initially bare AlN(10-10), after replacing 2.2 N per nm² by 3 F each (0.93 nm² slab cell) was studied in r2SCAN+rVV10, where its mean Bader charge before the modification (surface Al bonded to 1 F of the added atoms) equals 2.47 e, its mean Bader charge after the modification (surface Al bonded to 1 F of the added atoms) equals 2.53 e, its mean length of the intact back bonds to N before the modification (surface Al bonded to 1 F of the added atoms) equals 1.861 Å and its mean length of the intact back bonds to N after the modification (surface Al bonded to 1 F of the added atoms) equals 1.885 Å.

A Zn atom (bonded to 4 O; 2.83 Å from the defect) at an O vacancy (charge 0; the missing O was bonded to 1 In, 1 Ga and 2 Zn; nearest metals In at 1.6 Å, Zn at 1.8 Å, Ga at 2.3 Å, Zn at 2.8 Å and Ga at 3.4 Å) in non-crystalline InGaZnO4 formed by cooling at 270 kelvin per picosecond was studied in r2SCAN meta-GGA (remark: not checked against measurements; a learned potential made the glass; with the core hole its sign may differ), where its initial-state Zn 1s binding-energy shift (relative to its element's mean in the defect-free film) equals 0.33 eV and its initial-state Zn 1s binding-energy shift (relative to the same atom without the defect) equals 0.23 eV.

Within r2SCAN ΔSCF on r2SCAN+rVV10 geometries, a C atom (bonded to 3 H and C) of intact adsorbed BuOH on clean TiN(100) surface (surface concentration Γ = 0.86 nm⁻²) (remark: its lab check passed, but had no case like this; the hole is probably overscreened in this small cell) is found to have a core-level C 1s binding energy (from the Fermi level, calibrated to one measured line) of 286.28 eV.

the elementary step CH2CHCCH2O* + O* → CHCHCCH2O* + OH* on Ru(10-15) was studied in RPBE//rev-vdW-DF2, where its activation barrier from the separately adsorbed reactants equals 1.67 eV.